Compound & Space group & Case & Method & Remark & Result \\
\hline
BaAu₅ intermetallic & P6/mmm & (10-10) slab, 12.0 Å thick & DFT-PBEsol & doubtful & N(E) within ~0.2 eV of EF 0.408 states/eV per atom \\
zinc indium gallium germanide Zn₂In₂GaGe & P1 & - & DFT-HSE06 & - & N(E) within ~0.4 eV of EF 0.318 states/eV per atom \\